When the reaction O-H* + CoCl2(tmeda) → O-CoCl(tmeda)* + HCl (first ligand exchange; tmeda = tetramethylethylenediamine) on hydroxylated α-cristobalite SiO₂(101) with 4.9 single silanols per nm² (A = 1.63 nm² per surface cell) is calculated with r2SCAN+rVV10 (remark: not checked against measurements), the precursor-state adsorption energy before reaction (negative = bound) is -1.26 eV, the reaction energy with both reactants and products at infinite separation is -0.06 eV, the energy of reaction from isolated reactants to isolated products, at the best site identified is -0.21 eV, the energy change from separated reactants to products still adsorbed on the surface is -0.28 eV and the energy cost of desorbing the gaseous product from the surface is 0.22 eV.